First-principles data

## lone Sb atom on a substrate-free pristine 1H-TaS2 single layer, where it lands, in a periodic sheet of 48 atoms
rev-vdW-DF2 results
work function on the adatom side of the sheet: 5.31 eV

## N,N'-dimethylacetamidinate adlayer on the (0001) surface of cobalt, 0.85 nm² cell, Me-amd: N,N'-dimethylacetamidinate
rev-vdW-DF2 results
work function for an areal density of 1.2 adsorbates per nm²: 3.61 eV
average QTAIM (Bader) charge per adsorbate at 1.2 nm⁻²: -0.47 e
work function for an areal density of 2.4 adsorbates per nm²: 2.87 eV
average QTAIM (Bader) charge per adsorbate at 2.4 nm⁻²: -0.55 e
work function for an areal density of 3.5 adsorbates per nm²: 2.63 eV
average QTAIM (Bader) charge per adsorbate at 3.5 nm⁻²: -0.55 e

## an adlayer of atomic C on Al-terminated θ-CuAl2(001), 1.46 nm² cell
rev-vdW-DF2 results
remark: the surface itself rearranges; lies above a mixture of thinner and denser layers in rev-vdW-DF2
work function for an areal density of 5.5 adsorbates per nm²: 4.09 eV
average QTAIM (Bader) charge per adsorbate at 5.5 nm⁻²: -2.67 e

## initially unpassivated tungsten (110) surface with fluorine adsorbed to an areal density of 3.5 atoms/nm², 0.85 nm² cell
r²SCAN+rVV10 results
remark: this method missed its lab check on level shifts
work function Φ: 5.11 eV
Δφ vs. the unmodified surface: 0.18 eV